DFT results

Q: What does rev-vdW-DF2 give for monoclinic ordered Al<sub>0.5</sub>Ga<sub>0.5</sub>P<sub>0.25</sub>As<sub>0.5</sub>Sb<sub>0.25</sub> [Cm, monoclinic] (remark: doubtful: it includes the strain energy of another functional's geometry)?
A: The ΔE<sub>mix</sub> vs. Cm Ga<sub>4</sub>PAs<sub>2</sub>Sb and Cm Al<sub>4</sub>PAs<sub>2</sub>Sb is 12.22 meV/atom.